antiparallel bilayer of SnS2 on GaSe sliding from AbbA BaC to AbbA CbA stacking, anion positions in capital letters, lowest plane first, strained to remove the lattice mismatch by DFT (LDA) (remark: not checked against measurements) -> lattice constant 3.664 Å, change in the electrostatic potential offset (upper vacuum plateau minus lower) 0.6 mV, switchable P_2D (half the absolute change in vertical dipole per area) 0.003 pC/m, sliding barrier (out of AbbA CbA stacking) 19.71 meV per unit cell, sliding barrier per area (out of AbbA CbA stacking) 1.695 meV/Å², sliding barrier (out of AbbA BaC stacking) 16.85 meV per unit cell
Y adatom on free-standing 1L 1H-TaS₂ with one V_Ta point defect, at its energetically most favourable site by rev-vdW-DF2 -> distance of the atom from the monolayer mid-plane 0.29 Å, net atomic charge of Y from Bader analysis 1.78 e, Hirshfeld magnetic moment of Y 0.00 μ_B, N↑ − N↓ 0 μ_B, shortest Y–S interatomic distance 2.60 Å, shortest Y–Ta interatomic distance 3.43 Å
SiCl₂(ads) → SiCl(ads) + Cl(ads) on Rh(111) at a CO precoverage of 7.9 nm⁻², surface cell area 1.01 nm² by optB88-vdW//rev-vdW-DF2 (remark: not checked against measurements) -> reaction energy at infinite separation of the adsorbed species -0.04 eV
β-Si3N4(0001) with 6.0 OH and 6.0 NH per nm², carrying the product of Mo(CO)6 → Mo(CO)5* + CO, H2 adsorbed, 1.50 nm² supercell by optB88-vdW//r2SCAN+rVV10 (remark: not checked against measurements; the slab has a lower form) -> E_ads of the molecule (negative = bound) -0.11 eV
clean Cu(111), intact adsorbed GaEt3, adsorbate coverage of 1.14 per nm² by r2SCAN on r2SCAN+rVV10 geometries -> work function with the adsorbate present 4.37 eV
gas-phase ion-pair formation e⁻ + GaHMe → GaH⁺ + CH3⁻ + e⁻ by PBE0-D3(BJ)//ωB97X-D3(BJ) (remark: not checked against measurements) -> reaction threshold energy from thermochemistry at 0 K 9.95 eV
aqueous reaction Y(OH)₂(H₂O)-OSi(OH)₃ + H₃PO₄ (Y–O cleavage, Y silicate cluster model), 1 M etchant, 3 more waters treated explicitly, bond from the metal to the incoming group forms first by ωB97M-V/SMD//B3LYP-D4 (remark: this method missed its lab check; includes the metal's uptake of water; the metal may hold too few waters; forms with a further bridge, which can be much lower, were left out) -> electronic energy of the entrance-channel complex relative to the separated-reactant asymptote -196.1 kJ mol⁻¹, electronic energy of TS1 (Y–O bond formation) relative to the isolated reactants -188.5 kJ mol⁻¹, electronic energy ΔE of intermediate 1 (bond unbroken, new ligand other than H₂O on the metal centre) with respect to the free reactants -222.9 kJ mol⁻¹, electronic energy of the second transition state (2 hydrogen transfers) with respect to the isolated reactants -180.9 kJ mol⁻¹, IM2 electronic energy vs. isolated reactants (non-water ligand added to metal, target bond unbroken) -206.6 kJ mol⁻¹, third-step (Y–O bond scission) transition-state electronic energy relative to the reactants at infinite separation -188.9 kJ mol⁻¹
(Ba, W)-codoped t-ZrO₂ (P42/nmc) with dopants on 6.25% and 6.25% of cation sites, respectively, σ = 0, single SQS configuration, Zr₂₈Ba₂W₂O₆₄ by DFT-PBEsol (remark: not checked against measurements; the tetragonal cell is distorted, and is tetragonal only on average) -> pseudocubic short-axis length 5.130 Å, middle pseudocubic lattice parameter 5.154 Å, longest pseudocubic lattice constant 5.227 Å
regular Al-Sn bond near the interface of amorphous Al2O3 on SnO(001), 0.7 Å into the SnO from interface 1, total charge 0, reaction: Al-Sn + H2O → Al-OH + H-Sn by HISS (remark: one path at one site in one model; an end point may not be fully relaxed; the reactants have a lower arrangement; not checked against measurements) -> activation barrier in the forward direction 2.15 eV, reaction energy 0.53 eV
gas-phase dissociation Al(acac) → Al + acac, acac: acetylacetonato by CCSD(T)//ωB97X-D3(BJ) (remark: not checked against measurements) -> bond cleavage energy at 0 K 5.16 eV
the gas-phase ion-pair formation e⁻ + Al(CH2Ph)Cl2 → Al(CH2Ph)Cl⁺ (rearranged) + Cl⁻ + e⁻ by ωB97M-V//ωB97X-D3(BJ) (remark: not checked against measurements) -> reaction threshold energy from thermochemistry at 0 K 7.84 eV
polar o-HfO₂ with 3.12% of the cations replaced by Mg and 1.56% of the O sites left vacant as compensation, (001) film, +1% biaxial strain, Hf₃₁MgO₆₃ SQS cell, homogeneous polarization switching via the tetragonal phase by r2SCAN+rVV10 (remark: not checked against measurements; the tetragonal structure is distorted) -> energy barrier to polarisation reversal, ΔE_b 67.5 meV per formula unit, energy of the switched state referenced to the as-built state, dopants staying on the same sites 8.8 meV per formula unit, ferroelectric polarization P_s along c, half of the total reversal 2P_s 46.9 μC/cm2
gas-phase formation of the bare Au⁺ ion via e⁻ + Au(NH₃) → Au⁺ + NH₃ + 2e⁻ by r2SCAN-D4//ωB97X-D3(BJ) (remark: not checked against measurements) -> reaction threshold energy from thermochemistry at 0 K 10.32 eV
anatase-type TiO₂ with a clean exposed (101) plane, ordered monolayer of the phosphonic acid C4H11O3P (R-PO(OH)2 → RPO3H* + H*, R = butyl, H* on a surface anion) by BEEF-vdW on rev-vdW-DF2 geometries (remark: not checked against measurements; a small difference, which magnifies errors; at one density or more, protons moved, so the layer isn't quite the equation's product) -> ΔE_rxn per additional molecule for a coverage change from 3.45 to 5.17 nm⁻² (exothermic if negative) -0.7 eV
second transition state in the aqueous cleavage of the Si-N bond of Si(NH2)F2-N(SiH3)2 (a cluster model of silicon nitride) by acid hydrolysis with H3O⁺, 3 further explicit waters, etchant at 1 mol/L, associative path; at this point: H transfer by ωB97M-V/SMD//B3LYP-D4 -> WBI(Si–N_leaving) 0.78, IAO-derived charge of the silicon center 1.93 e, intrinsic atomic orbital (IAO) charge of the departing nitrogen -1.32 e
RhNiP (space group P4/nmm), r²SCAN geometry by LAK + Boltzmann transport with a constant mean free path (remark: the same calculation in r2SCAN missed its lab check; a component's sign depends on the scattering that is assumed) -> ordinary low-field Hall coefficient R_H for B ∥ a at 295 K (negative for electrons) -2.53 ×10⁻¹⁰ m³/C, weak-field ordinary Hall constant at 295 K for a c-axis field (positive if hole-like) 1.40 ×10⁻¹⁰ m³/C, ordinary Hall effect (OHE) coefficient averaged over orientations at 295 K (weak field, negative for electrons) -1.22 ×10⁻¹⁰ m³/C